First-principles data

According to r2SCAN, orthorhombic CdZn$_{4}$O$_{5}$ (Immm, no. 71) (uniaxially strained by +1.5% along [010]) has a maximum distance from Cd to its first-shell neighbors of 2.311 Å and a mean transverse strain ε$_{trans}$ of -0.512 %.
At the HSE06 level, orthorhombic Cd$_{4}$MgHgSe$_{4}$Te$_{2}$ (Pmm2, no. 25) (P = 4.5 GPa) shows a maximum distance from Cd to its first-shell neighbors of 2.741 Å and a relative volume variation of -7.838 %.
At the r2SCAN level, orthorhombic Cd$_{2}$Mg$_{3}$S$_{3}$Se$_{2}$ (Imm2, no. 44) ((010) biaxial strain, ε = +0.8%) shows a maximum distance from Cd to its first-shell neighbors of 2.644 Å and a strain perpendicular to the (010) plane of -0.747 %.
According to HSE06, orthorhombic Mg$_{2}$Cd$_{3}$S$_{3}$Se$_{2}$ (Imm2, no. 44) (uniaxially strained by +0.5% along [001]) has a maximum distance from Cd to its first-shell neighbors of 2.643 Å and a mean transverse strain ε$_{trans}$ of -0.201 %.
According to HSE06, monoclinic AgCdAlTe$_{3}$ (Cm, no. 8) ((001) biaxial strain, ε = +1.6%) has a maximum distance from Cd to its first-shell neighbors of 2.885 Å and a strain perpendicular to the (001) plane of -1.708 %.
According to HSE06, monoclinic Pb$_{4}$CdTe$_{5}$ (C2/m, no. 12) (P = 3 GPa) has a maximum distance from Cd to its first-shell neighbors of 3.058 Å and a relative volume variation of -5.840 %.
According to rVV10, C2H18CdN2O12S2 (P-1) (at 0.5 GPa) has a maximum distance from Cd to its first-shell neighbors of 2.313 Å and a relative volume variation of -1.193 %.
According to r2SCAN+D3(BJ), monoclinic C$_{28}$H$_{32}$CdO$_{9}$ (C2, no. 5) (P = 1.5 GPa) (remark: doubtful) has a maximum distance from Cd to its first-shell neighbors of 2.742 Å.
At the r2SCAN level, orthorhombic Cu$_{4}$ZnCdAl$_{2}$Te$_{8}$ (Amm2, no. 38) ((001) biaxial strain, ε = -1%) shows a maximum distance from Cd to its first-shell neighbors of 2.787 Å and a strain perpendicular to the (001) plane of 1.314 %.
According to HSE06, monoclinic Ag$_{2}$CdSiS$_{2}$Se$_{2}$ (C2, no. 5) ((001) biaxial strain, ε = -0.8%) has a maximum distance from Cd to its first-shell neighbors of 2.669 Å.
According to r2SCAN, monoclinic Au$_{4}$Ag$_{2}$Cd$_{3}$ (C2/m, no. 12) ((010) biaxial strain, ε = -1.6%) has a maximum distance from Cd to its first-shell neighbors of 3.095 Å and a strain perpendicular to the (010) plane of 2.445 %.
At the r2SCAN level, orthorhombic Hg$_{2}$Cd$_{3}$Se$_{4}$Te (Imm2, no. 44) ((100) biaxial strain, ε = -1%) shows a maximum distance from Cd to its first-shell neighbors of 2.802 Å and a strain perpendicular to the (100) plane of 1.024 %.
According to PBEsol, monoclinic H$_{2}$CdF$_{4}$ (C2/m, no. 12) (P = 7.5 GPa) has a maximum distance from Cd to its first-shell neighbors of 2.299 Å and a relative volume variation of -13.23 %.
At the HSE06 level, monoclinic Cs$_{2}$Cu$_{2}$Cd$_{2}$Se$_{3}$S (Cm, no. 8) (uniaxially strained by +2.25% along [100]) shows a maximum distance from Cd to its first-shell neighbors of 2.707 Å and a mean transverse strain ε$_{trans}$ of -0.594 %.
According to HSE06, MgCdSe2 (Amm2) (+0.5% biaxial strain in the (100) plane) has a maximum distance from Cd to its first-shell neighbors of 2.786 Å and a strain perpendicular to the (100) plane of -0.323 %.
According to HSE06, orthorhombic Cd$_{3}$CaO$_{4}$ (Cmmm, no. 65) has a maximum distance from Cd to its first-shell neighbors of 2.376 Å.
At the r2SCAN level, orthorhombic CdHgZn$_{3}$Se$_{5}$ (Imm2, no. 44) ((001) biaxial strain, ε = +2%) shows a maximum distance from Cd to its first-shell neighbors of 2.648 Å and a strain perpendicular to the (001) plane of -2.611 %.
According to r2SCAN, Cd3Zn3S2Se4 (Pm) (-0.8% biaxial strain in the (001) plane) has a maximum distance from Cd to its first-shell neighbors of 2.638 Å and a strain perpendicular to the (001) plane of 0.595 %.
At the HSE06 level, Pb3CdSeTe3 (Cm) (at 6 GPa) shows a maximum distance from Cd to its first-shell neighbors of 3.081 Å and a relative volume variation of -11.34 %.
At the HSE06 level, triclinic Cu$_{2}$ZnCdGa$_{2}$S$_{6}$ (P1, no. 1) ((001) biaxial strain, ε = -1.2%) shows a maximum distance from Cd to its first-shell neighbors of 2.574 Å and a strain perpendicular to the (001) plane of 0.801 %.
According to r2SCAN, orthorhombic MgCd$_{3}$Se$_{3}$Te (Pmm2, no. 25) ((001) biaxial strain, ε = -1%) has a maximum distance from Cd to its first-shell neighbors of 2.996 Å and a strain perpendicular to the (001) plane of 0.819 %.
According to r2SCAN, Cd3Hg2Se2Te3 (Cm) (+1.6% biaxial strain in the (001) plane) has a maximum distance from Cd to its first-shell neighbors of 2.835 Å and a strain perpendicular to the (001) plane of -1.312 %.
At the r2SCAN level, Cd5HgO6 (C2/m) (+0.8% biaxial strain in the (001) plane) shows a maximum distance from Cd to its first-shell neighbors of 2.398 Å and a strain perpendicular to the (001) plane of -0.897 %.
At the HSE06 level, orthorhombic Ba$_{2}$CdAs$_{2}$ (Ibam, no. 72) shows a maximum distance from Cd to its first-shell neighbors of 2.763 Å.
At the HSE06 level, α-CdP$_{2}$ ((100) biaxial strain, ε = -1%) shows a maximum distance from Cd to its first-shell neighbors of 2.608 Å and a strain perpendicular to the (100) plane of 0.823 %.
At the r2SCAN level, monoclinic Sr$_{2}$CdGeN (P2$_{1}$/m, no. 11) ((001) biaxial strain, ε = -2%) shows a maximum distance from Cd to its first-shell neighbors of 2.162 Å and a strain perpendicular to the (001) plane of 1.502 %.
According to HSE06, Ca2CdPBi (Cmc21) (-2.25% uniaxial strain along [100]) has a maximum distance from Cd to its first-shell neighbors of 2.855 Å and a mean transverse strain ε$_{trans}$ of 0.630 %.
According to HSE06, CdBe4S3Te2 (Imm2) has a maximum distance from Cd to its first-shell neighbors of 2.759 Å.
At the HSE06+D3 level, CdN3 (P21/c) (at 8 GPa) shows a maximum distance from Cd to its first-shell neighbors of 2.952 Å and a relative volume variation of -16.05 %.
According to r2SCAN, monoclinic Cd$_{2}$Hg$_{4}$S$_{3}$Se$_{3}$ (Cm, no. 8) ((100) biaxial strain, ε = -1.6%) has a maximum distance from Cd to its first-shell neighbors of 2.647 Å and a strain perpendicular to the (100) plane of 2.425 %.
At the r2SCAN level, orthorhombic CdZnTe$_{2}$ (Pna2$_{1}$, no. 33) (uniaxially strained by -2.4% along [001]) shows a maximum distance from Cd to its first-shell neighbors of 2.835 Å and a mean transverse strain ε$_{trans}$ of 0.635 %.
At the r2SCAN level, Ag2CdZn3Ga2S8 (P1) shows a maximum distance from Cd to its first-shell neighbors of 2.541 Å.